dissociation of adsorbed AlClI3 into adsorbed AlClI2 and an adsorbed I atom on Al-terminated γ-TiAl(110) by harmonic transition-state theory on RPBE//rev-vdW-DF2 (remark: a bond is so stretched that an adsorbate may be little more than its pieces; only an estimate, as no saddle converged) → log10 of the forward rate constant in s⁻¹ at 200 °C 12.1, log10 of the forward rate constant in s⁻¹ at 300 °C 12.1, log10 of the forward rate constant in s⁻¹ at 400 °C 12.2
reaction tmm* → CH2C(CH)CH2* + H* on Si-terminated tetragonal MoSi2(112), tmm: trimethylenemethane by harmonic transition-state theory on r²SCAN+rVV10//rev-vdW-DF2 (remark: the same calculation in rev-vdW-DF2 missed its lab check on barriers) → log10 of the forward rate constant in s⁻¹ at 200 °C 1.0, log10 of the forward rate constant in s⁻¹ at 300 °C 3.1, log10 of the forward rate constant in s⁻¹ at 400 °C 4.5, log10 k_b (s⁻¹ per site, unit coverages) at 300 °C 2.8
reaction Al(Me-amd)(CH3)* → Al(Me-amd)* + CH3* on Ru(10-15), Me-amd: N,N'-dimethylacetamidinate by harmonic transition-state theory on r²SCAN+rVV10//rev-vdW-DF2 (remark: the same calculation in rev-vdW-DF2 missed its lab check on barriers) → log10 of the forward rate constant in s⁻¹ at 200 °C 12.6, log10 of the forward rate constant in s⁻¹ at 300 °C 12.6, log10 of the forward rate constant in s⁻¹ at 400 °C 12.5, log10 k_b (s⁻¹ per site, unit coverages) at 300 °C 8.4
the reaction CH2CHCH2* + O* → CH2CHCH* + OH* on Ir(111) by harmonic transition-state theory on RPBE//rev-vdW-DF2 (remark: a lower path, on which other bonds change too, may exist) → log10 of the forward rate constant in s⁻¹ at 200 °C, per site at unit coverages -1.0, log10 of the forward rate constant in s⁻¹ at 300 °C, per site at unit coverages 1.3, log10 of the forward rate constant in s⁻¹ at 400 °C, per site at unit coverages 3.0, log10 k_b (s⁻¹ per site, unit coverages) at 300 °C 3.2
dissociation of adsorbed Ti(NH3)Cl2 into adsorbed Ti(NH2)Cl2 and H on the N/Ti-terminated TiN(100) surface by harmonic transition-state theory on RPBE//rev-vdW-DF2 → log10 of the forward rate constant in s⁻¹ at 200 °C 3.8, log10 of the forward rate constant in s⁻¹ at 300 °C 5.2, log10 of the forward rate constant in s⁻¹ at 400 °C 6.2, log10 k_b (s⁻¹ per site, unit coverages) at 300 °C 2.9
reaction Al(hfac)Cl2* → Al(hfac)Cl* + Cl* on Al-terminated θ-CuAl2(001), hfac: hexafluoroacetylacetonate by harmonic transition-state theory on r²SCAN+rVV10//rev-vdW-DF2 (remark: the same calculation in rev-vdW-DF2 missed its lab check on barriers) → log10 of the forward rate constant in s⁻¹ at 200 °C 10.5, log10 of the forward rate constant in s⁻¹ at 300 °C 10.9, log10 of the forward rate constant in s⁻¹ at 400 °C 11.2, log10 k_b (s⁻¹ per site, unit coverages) at 300 °C 9.0, log10 of the reactive uptake coefficient per gas-surface collision at T = 300 °C 0.0
the reaction CH3CH2OH* → CH3CH2O* + H* on W(110) by harmonic transition-state theory on r²SCAN+rVV10//rev-vdW-DF2 (remark: the same calculation in rev-vdW-DF2 missed its lab check on barriers) → log10 of the forward rate constant in s⁻¹ at 200 °C 11.0, log10 of the forward rate constant in s⁻¹ at 300 °C 11.3, log10 of the forward rate constant in s⁻¹ at 400 °C 11.5, log10 k_b (s⁻¹ per site, unit coverages) at 300 °C -3.9, log10 of the reactive uptake coefficient per gas-surface collision at T = 300 °C 0.0
reaction CCC* → C2* + C* on Si-terminated ZrSi2(021) (axes c < a < b) by harmonic transition-state theory on RPBE//rev-vdW-DF2 (remark: the surface itself rearranges) → log10 of the forward rate constant in s⁻¹ at 200 °C -2.0, log10 of the forward rate constant in s⁻¹ at 300 °C 0.7, log10 of the forward rate constant in s⁻¹ at 400 °C 2.6, log10 k_b (s⁻¹ per site, unit coverages) at 300 °C 0.5
C2H6_ad → 2 CH3_ad on Mo(321) by harmonic transition-state theory on r²SCAN+rVV10//rev-vdW-DF2 (remark: the same calculation in rev-vdW-DF2 missed its lab check on barriers) → log10 of the forward rate constant in s⁻¹ at 200 °C -2.4, log10 of the forward rate constant in s⁻¹ at 300 °C 0.2, log10 of the forward rate constant in s⁻¹ at 400 °C 2.0, log10 k_b (s⁻¹ per site, unit coverages) at 300 °C -11.7, log10 of the reactive uptake coefficient per gas-surface collision at T = 300 °C -10.3
bond cleavage in Si2H6* yielding SiH3SiH2* and H* on the Ni/Si-terminated (111) facet of NiSi decorated with Si adatoms at 2.6 nm⁻², periodic surface cell of 1.16 square nanometres by harmonic transition-state theory on r²SCAN+rVV10//rev-vdW-DF2 (remark: the same calculation in rev-vdW-DF2 missed its lab check on clean surfaces' barriers) → log10 of the forward rate constant in s⁻¹ at 200 °C 9.3, log10 of the forward rate constant in s⁻¹ at 300 °C 9.7, log10 of the forward rate constant in s⁻¹ at 400 °C 9.9, log10 k_b (s⁻¹ per site, unit coverages) at 300 °C 2.2, log10 of the reactive uptake coefficient per gas-surface collision at T = 300 °C -2.4
reaction Ti(CH3)(Cp)* → Ti(Cp)* + CH3* on Al-terminated Al3Ti(110) by harmonic transition-state theory on RPBE//rev-vdW-DF2 → log10 of the forward rate constant in s⁻¹ at 200 °C 11.3, log10 of the forward rate constant in s⁻¹ at 300 °C 11.5, log10 of the forward rate constant in s⁻¹ at 400 °C 11.7, log10 k_b (s⁻¹ per site, unit coverages) at 300 °C 6.0
Al(CH3)Cl(ads) → Al(CH3)(ads) + Cl(ads) on the Rh(111) surface by harmonic transition-state theory on r²SCAN+rVV10//rev-vdW-DF2 (remark: the same calculation in rev-vdW-DF2 missed its lab check on barriers; the saddle is mainly another motion than the bond's breaking; the slab's lower magnetic state isn't used) → log10 of the forward rate constant in s⁻¹ at 200 °C 11.0, log10 of the forward rate constant in s⁻¹ at 300 °C 11.3, log10 of the forward rate constant in s⁻¹ at 400 °C 11.4, log10 k_b (s⁻¹ per site, unit coverages) at 300 °C 9.3
dissociation of Mo(HI)NI2* into MoNI2* and HI* on Mo/N-terminated β-Mo2N(001) by harmonic transition-state theory on r²SCAN+rVV10//rev-vdW-DF2 (remark: the same calculation in rev-vdW-DF2 missed its lab check on barriers; a lower path, on which other bonds change too, may exist; only an estimate, as no saddle converged) → log10 of the forward rate constant in s⁻¹ at 200 °C 4.6, log10 of the forward rate constant in s⁻¹ at 300 °C 6.0, log10 of the forward rate constant in s⁻¹ at 400 °C 7.0, log10 k_b (s⁻¹ per site, unit coverages) at 300 °C 2.9
reaction Ni(CO)4* → Ni(CO)3* + CO* on Al/Ni-terminated NiAl(110) precovered with 4.3 C2H5 per nm², periodic surface cell of 0.94 square nanometres by harmonic transition-state theory on optB88-vdW//rev-vdW-DF2 (remark: the same calculation in rev-vdW-DF2 missed its lab check on clean surfaces' barriers; the layer rearranges into a higher form than its reference, and a lower one may exist; may be too fast, as any rise to the separated fragments isn't counted) → log10 of the forward rate constant in s⁻¹ at 200 °C 0.9, log10 of the forward rate constant in s⁻¹ at 300 °C 2.5, log10 of the forward rate constant in s⁻¹ at 400 °C 3.6, log10 of the unblocked reaction probability per gas-surface encounter at 300 °C (no blocking by the layer) -11.3
SiCl2* dissociation to SiCl* + Cl* over Si-precovered, Si-terminated CoSi2(111) (16.1 adatoms/nm²), periodic surface cell of 1.12 square nanometres by harmonic transition-state theory on rev-vdW-DF2 (remark: this method missed its lab check on clean surfaces' barriers) → log10 of the forward rate constant in s⁻¹ at 200 °C 7.1, log10 of the forward rate constant in s⁻¹ at 300 °C 8.1, log10 of the forward rate constant in s⁻¹ at 400 °C 8.8, log10 k_b (s⁻¹ per site, unit coverages) at 300 °C 6.2, log10 of the reactive uptake coefficient per gas-surface collision at T = 300 °C 0.0
reaction Ta((CH3)3CN)(N(CH3)2)3(NH2)* → Ta((CH3)3CN)(N(CH3)2)3(NH)* + H* on N-terminated ε-TaN(10-11) by harmonic transition-state theory on RPBE//rev-vdW-DF2 → log10 of the forward rate constant in s⁻¹ at 200 °C 6.3, log10 of the forward rate constant in s⁻¹ at 300 °C 7.5, log10 of the forward rate constant in s⁻¹ at 400 °C 8.4, log10 k_b (s⁻¹ per site, unit coverages) at 300 °C -3.3
elementary step N(CH3)2* + * → CH3NCH2* + H* on tetragonal WSi2(112) with Si termination by harmonic transition-state theory on rev-vdW-DF2 (remark: this method missed its lab check on barriers) → log10 of the forward rate constant in s⁻¹ at 200 °C 1.3, log10 of the forward rate constant in s⁻¹ at 300 °C 3.2, log10 of the forward rate constant in s⁻¹ at 400 °C 4.6
RhCl(CO)2 + AlCl2 → Rh(CO)2 + AlCl3 reaction with all species adsorbed on Al/Rh-terminated RhAl(110) by harmonic transition-state theory on RPBE//rev-vdW-DF2 (remark: close to its periodic image, so may depend on the cell's size; the saddle is only one stage's, and another may be higher; DFT didn't follow the whole path) → log10 of the forward rate constant in s⁻¹ at 200 °C, per site at unit coverages 11.0, log10 of the forward rate constant in s⁻¹ at 300 °C, per site at unit coverages 11.1, log10 of the forward rate constant in s⁻¹ at 400 °C, per site at unit coverages 11.2, log10 k_b (s⁻¹ per site, unit coverages) at 300 °C 5.8
reaction (EtCp)* → cyclo[C(CHCH3)CHCHCHCH]* + H* on Si-terminated NiSi2(111) by harmonic transition-state theory on RPBE//rev-vdW-DF2 → log10 of the forward rate constant in s⁻¹ at 200 °C 3.2, log10 of the forward rate constant in s⁻¹ at 300 °C 4.7, log10 of the forward rate constant in s⁻¹ at 400 °C 5.8, log10 k_b (s⁻¹ per site, unit coverages) at 300 °C 4.1
conversion of adsorbed TaCl5 and adsorbed AlH2 into adsorbed TaCl4 and adsorbed AlH2Cl on Al-terminated Al3Ta(110) by harmonic transition-state theory on optB88-vdW//rev-vdW-DF2 (remark: the same calculation in rev-vdW-DF2 missed its lab check on barriers) → log10 of the forward rate constant in s⁻¹ at 200 °C, per site at unit coverages 11.6, log10 of the forward rate constant in s⁻¹ at 300 °C, per site at unit coverages 11.7, log10 of the forward rate constant in s⁻¹ at 400 °C, per site at unit coverages 11.8
dissociation of adsorbed SiO into adsorbed O and Si atoms on the Si-terminated (111) surface of C54-TiSi2 by harmonic transition-state theory on rev-vdW-DF2 (remark: this method missed its lab check on barriers) → log10 of the forward rate constant in s⁻¹ at 200 °C 9.7, log10 of the forward rate constant in s⁻¹ at 300 °C 10.3, log10 of the forward rate constant in s⁻¹ at 400 °C 10.7, log10 of the reactive uptake coefficient per gas-surface collision at T = 300 °C 0.0
the reaction SiCl* → Cl* + Si* on Ni(111) by harmonic transition-state theory on RPBE//rev-vdW-DF2 → log10 of the forward rate constant in s⁻¹ at 200 °C 3.0, log10 of the forward rate constant in s⁻¹ at 300 °C 4.7, log10 of the forward rate constant in s⁻¹ at 400 °C 5.9, log10 k_b (s⁻¹ per site, unit coverages) at 300 °C 8.5
the reaction OH* → H* + O* on Si-terminated Mo3Si(110) by harmonic transition-state theory on RPBE//rev-vdW-DF2 → log10 of the forward rate constant in s⁻¹ at 200 °C 0.8, log10 of the forward rate constant in s⁻¹ at 300 °C 2.8, log10 of the forward rate constant in s⁻¹ at 400 °C 4.2, log10 k_b (s⁻¹ per site, unit coverages) at 300 °C 6.2
the reaction CH3OH* → CH2OH* + H* on Si-terminated MnP-type RhSi(011) (axes b < a < c) by harmonic transition-state theory on rev-vdW-DF2 (remark: this method missed its lab check on barriers) → log10 of the forward rate constant in s⁻¹ at 200 °C -1.4, log10 of the forward rate constant in s⁻¹ at 300 °C 0.9, log10 of the forward rate constant in s⁻¹ at 400 °C 2.6, log10 k_b (s⁻¹ per site, unit coverages) at 300 °C 2.8, log10 of the reactive uptake coefficient per gas-surface collision at T = 300 °C -7.9
scission of surface-bound CHC into surface-bound CH and a carbon adatom on the Al termination of RuAl(100) by harmonic transition-state theory on r²SCAN+rVV10//rev-vdW-DF2 (remark: the same calculation in rev-vdW-DF2 missed its lab check on barriers) → log10 of the forward rate constant in s⁻¹ at 200 °C -6.0, log10 of the forward rate constant in s⁻¹ at 300 °C -2.8, log10 of the forward rate constant in s⁻¹ at 400 °C -0.4, log10 k_b (s⁻¹ per site, unit coverages) at 300 °C 5.4
elementary step CHNH* + * → HCN* + H* on TaSi2(10-12) with Si termination by harmonic transition-state theory on r²SCAN+rVV10//rev-vdW-DF2 (remark: the same calculation in rev-vdW-DF2 missed its lab check on barriers; the surface itself rearranges) → log10 of the forward rate constant in s⁻¹ at 200 °C 2.8, log10 of the forward rate constant in s⁻¹ at 300 °C 4.7, log10 of the forward rate constant in s⁻¹ at 400 °C 6.0, log10 k_b (s⁻¹ per site, unit coverages) at 300 °C 2.8